Crystal	Symmetry	Method	Remark	Result	observed
lutetium technetium oxide (Lu6TcO12)	R-3, No. 148	r²SCAN	the magnetic order is undecided	largest atom-resolved magnetic moment 0.58 μB; μ_0M 0.05 T; lowest energy among non-FM spin configurations, referenced to FM -1 meV per magnetic atom	-
RbNiO2	Cmcm	GGA-PBEsol	-	largest atom-resolved magnetic moment 0.48 μB; μ_0M 0.00 T; lowest energy among non-FM spin configurations, referenced to FM -1 meV per magnetic atom	-
magnesium scandium nitride (MgScN2)	R-3m, No. 166	r²SCAN	-	largest atom-resolved magnetic moment 0.34 μB; μ_0M 0.19 T; magnitude of the spin polarisation of the Fermi-level density of states 50 %; lowest energy among non-FM spin configurations, referenced to FM 5 meV per magnetic atom	-
tungsten iron aluminum silicide (WFe7Al18Si4)	R3, No. 146	r²SCAN	-	largest atom-resolved magnetic moment 1.48 μB; μ_0M 0.00 T; magnitude of the spin polarisation of the Fermi-level density of states 96 %	-
Sc-Mn-Co compound ScMnCo2	Fm-3m, No. 225	r²SCAN	-	largest atom-resolved magnetic moment 3.23 μB; μ_0M 0.97 T; magnitude of the spin polarisation of the Fermi-level density of states 42 %; lowest energy among non-FM spin configurations, referenced to FM 71 meV per magnetic atom	-
chromium chloride (CrCl2)	Pnnm, No. 58	r²SCAN	-	largest atom-resolved magnetic moment 3.40 μB; μ_0M 0.00 T; lowest energy among non-FM spin configurations, referenced to FM -9 meV per magnetic atom	ordered moment 3.86 μB (distorted rutile, for Cr)
VBrF2	C2/m	r²SCAN+U+rVV10	-	largest atom-resolved magnetic moment 1.53 μB; μ_0M 0.00 T; lowest energy among non-FM spin configurations, referenced to FM -10 meV per magnetic atom	-
hafnium chromium cobalt boride (Hf2CrCo20B6)	Fm-3m, No. 225	r²SCAN	the magnetic order is undecided	largest atom-resolved magnetic moment 2.64 μB; μ_0M 1.13 T; magnitude of the spin polarisation of the Fermi-level density of states 23 %; lowest energy among non-FM spin configurations, referenced to FM 1.2 meV per magnetic atom	-
gallium molybdenum oxide (GaMo2O6)	Pc, No. 7	r²SCAN+U	-	largest atom-resolved magnetic moment 1.07 μB; μ_0M 0.00 T	-
Fe-Co-Be compound FeCoBe2	I4/mmm, No. 139	r²SCAN	-	largest atom-resolved magnetic moment 2.62 μB; μ_0M 0.00 T; magnitude of the spin polarisation of the Fermi-level density of states 0.00 %	-
Sr2EuMgSi2O8	P-1, No. 2	r²SCAN	the magnetic order is undecided	largest atom-resolved magnetic moment 6.71 μB; μ_0M 0.46 T; lowest energy among non-FM spin configurations, referenced to FM 0.0 meV per magnetic atom	-
nickel palladium antimonide (Ni5PdSb2)	I-4m2, No. 119	r²SCAN	-	largest atom-resolved magnetic moment 0.31 μB; μ_0M 0.00 T; magnitude of the spin polarisation of the Fermi-level density of states 4 %	-
CaNi4O8	R-3m	r²SCAN+U	-	largest atom-resolved magnetic moment 1.68 μB; μ_0M 0.00 T; lowest energy among non-FM spin configurations, referenced to FM -3 meV per magnetic atom	-
FeRh2O4	I41/amd	r²SCAN+U	-	largest atom-resolved magnetic moment 3.34 μB; lowest energy among non-FM spin configurations, referenced to FM -6.3 meV per magnetic atom	-
gadolinium bismuth vanadium oxide (GdBiV2O8)	I-4m2, No. 119	r²SCAN	the magnetic order is undecided	largest atom-resolved magnetic moment 6.88 μB; μ_0M 0.48 T; lowest energy among non-FM spin configurations, referenced to FM 0.0 meV per magnetic atom	-
uranium manganese carbide (U2Mn2C3)	C2/m, No. 12	r²SCAN	-	largest atom-resolved magnetic moment 1.80 μB; μ_0M 0.00 T; magnitude of the spin polarisation of the Fermi-level density of states 0.00 %; lowest energy among non-FM spin configurations, referenced to FM -84 meV per magnetic atom	-
niobium molybdenum oxide (NbMoO5)	Cm, No. 8	r²SCAN+U	the magnetic order is undecided	largest atom-resolved magnetic moment 0.43 μB; μ_0M 0.12 T; lowest energy among non-FM spin configurations, referenced to FM 0.0 meV per magnetic atom	-
La6In2B	Fm-3m	r²SCAN	-	largest atom-resolved magnetic moment 0.07 μB; μ_0M 0.06 T; magnitude of the spin polarisation of the Fermi-level density of states 15 %	-
Co-Pt compound Co2Pt	Cmcm, No. 63	r²SCAN	-	largest atom-resolved magnetic moment 2.07 μB; μ_0M 1.31 T; magnitude of the spin polarisation of the Fermi-level density of states 49 %; lowest energy among non-FM spin configurations, referenced to FM 141 meV per magnetic atom	-
molybdenum iodide (MoI3)	Pmmn, No. 59	r²SCAN+rVV10	-	largest atom-resolved magnetic moment 2.03 μB; μ_0M 0.00 T	-
lithium cobalt hydride (Li4CoH5)	I4/m, No. 87	r²SCAN	-	largest atom-resolved magnetic moment 1.44 μB; μ_0M 0.00 T; lowest energy among non-FM spin configurations, referenced to FM -154.5 meV per magnetic atom	-
K5MnZrNbO5F6	P4, No. 75	r²SCAN+U+rVV10	-	largest atom-resolved magnetic moment 4.19 μB; μ_0M 0.00 T; lowest energy among non-FM spin configurations, referenced to FM -24 meV per magnetic atom	-
vanadium oxide (V6O13)	Fmmm, No. 69	r²SCAN	the magnetic order is undecided	largest atom-resolved magnetic moment 0.77 μB; μ_0M 0.00 T; magnitude of the spin polarisation of the Fermi-level density of states 0.00 %; lowest energy among non-FM spin configurations, referenced to FM -1 meV per magnetic atom	-
BiCu2O2(AsO4)	Pnma, No. 62	r²SCAN+U	-	largest atom-resolved magnetic moment 0.70 μB; μ_0M 0.00 T; lowest energy among non-FM spin configurations, referenced to FM -23 meV per magnetic atom	-
double perovskite La2MnTiO6	-	r²SCAN+U	-	largest atom-resolved magnetic moment 4.18 μB; μ_0M 0.00 T; lowest energy among non-FM spin configurations, referenced to FM -3 meV per magnetic atom	-
erbium manganese hydride (ErMn2H6)	F-43m, No. 216	r²SCAN	4f moments left out	largest atom-resolved magnetic moment 4.14 μB; μ_0M 0.00 T; lowest energy among non-FM spin configurations, referenced to FM -29 meV per magnetic atom	-
Ta2FeNi4	C2/m	r²SCAN	-	largest atom-resolved magnetic moment 2.13 μB; μ_0M 0.23 T; magnitude of the spin polarisation of the Fermi-level density of states 26 %; lowest energy among non-FM spin configurations, referenced to FM 33 meV per magnetic atom	-
FeOBr	Pmmn, No. 59	r²SCAN+U	-	largest atom-resolved magnetic moment 3.86 μB; μ_0M 0.00 T; lowest energy among non-FM spin configurations, referenced to FM -103 meV per magnetic atom	-
scandium hafnium gallium antimonide (Sc2Hf3GaSb3)	P6_3/mcm, No. 193	r²SCAN+rVV10	-	largest atom-resolved magnetic moment 0.27 μB; μ_0M 0.00 T; magnitude of the spin polarisation of the Fermi-level density of states 0.00 %; lowest energy among non-FM spin configurations, referenced to FM -8 meV per magnetic atom	-
SrLaMoTcO6	P2_1, No. 4	r²SCAN+U	-	largest atom-resolved magnetic moment 1.56 μB; μ_0M 0.00 T; lowest energy among non-FM spin configurations, referenced to FM -187 meV per magnetic atom	-
FeSbO3	Pnma, No. 62	r²SCAN+U	-	largest atom-resolved magnetic moment 3.95 μB; μ_0M 0.00 T; lowest energy among non-FM spin configurations, referenced to FM -140 meV per magnetic atom	-
MnPt3O6	Cmmm	r²SCAN+U	-	largest atom-resolved magnetic moment 4.29 μB; μ_0M 0.00 T; lowest energy among non-FM spin configurations, referenced to FM -13 meV per magnetic atom	-